Calculated properties

Calculations on the etch step (*N)Si(OH)3 + H2O(g) + H2O(g) → *NH + H2O(g) + Si(OH)4(g) (H2O breaking the last Si-N back bond, with a second H2O as the proton's relay; once the site has reacted with 2 H2O) on β-Si3N4(0001) with 6.0 NH2 and 6.0 NH per nm² (1.50 nm² cell) with HSE06-D3(BJ)//r2SCAN+rVV10 with a ωB97M-V cluster correction (remark: not checked against measurements) yield a co-adsorption energy of both molecules before reaction (negative if bound) of -1.15 eV, a reaction energy (from the separated reactants to the separated products) of -0.02 eV, a reaction energy (from the separated reactants to the adsorbed products, before desorption) of -1.50 eV and a desorption energy of both gaseous products of 1.49 eV. Calculations on the etch step (*O)3Si(NH2) + HF(g) + H2O(g) → (*O)2SiF(NH2) + *OH + H2O(g) (HF breaking the Si-O back bond, with H2O as the proton's relay) on single-silanol-terminated (101) surface of α-cristobalite SiO$_2$ with a hydroxyl density of 4.9 nm⁻² (1.63 nm² cell) with r2SCAN+rVV10 (remark: not checked against measurements; a proton is already shared or passed in the adsorbed state; other bonds change too) yield a co-adsorption energy of both molecules before reaction (negative if bound) of -1.65 eV. Calculations on the etch step (*Ge)(*Si)Ge(OH)2 + H2O(g) + H2O(g) → (*Ge)Ge(OH)3 + *SiH + H2O(g) (H2O breaking the Ge-Si back bond, with a second H2O as the proton's relay; once the site has reacted with 1 H2O) on dimerized Si$_{0.5}$Ge$_{0.5}$(100)-(2×1) with all dimer atoms singly capped by hydrogen (at the Ge that starts bonded to O at 1.79, O at 1.80, Si at 2.40 and Ge at 2.44 Å, whose 2.40 Å bond breaks, 1.22 nm² cell) with rev-vdW-DF2//r2SCAN+rVV10 (remark: not checked against measurements; one random arrangement of the alloy) yield a co-adsorption energy of both molecules before reaction (negative if bound) of -1.01 eV, a reaction energy (from the separated reactants to the separated products) of 0.05 eV, a reaction energy (from the separated reactants to the adsorbed products, before desorption) of -0.19 eV and a desorption energy of the gaseous product of 0.24 eV. Calculations on the etch step (*Ge)2(*GeH)Ge(OH) + H2O(g) + NH3(g) → (*Ge)2Ge(OH)2 + *GeH2 + NH3(g) (H2O breaking the Ge-Ge dimer bond, with NH3 as the proton's relay) on (100) germanium with a 2×1 dimer reconstruction and every dimer atom singly H-terminated (1.28 nm² cell) with r2SCAN+rVV10 (remark: not checked against measurements) yield a co-adsorption energy of both molecules before reaction (negative if bound) of -1.02 eV. Calculations on the etch step (*Si)Si(OH)3 + H2O(g) + H2O(g) → *SiH + H2O(g) + Si(OH)4(g) (H2O breaking the last Si-Si back bond, with a second H2O as the proton's relay; once the site has reacted with 2 H2O) on Si(110) surface with each topmost Si atom bonded to one H atom (1.25 nm² cell) with rev-vdW-DF2//r2SCAN+rVV10 (remark: not checked against measurements) yield a co-adsorption energy of both molecules before reaction (negative if bound) of -1.01 eV.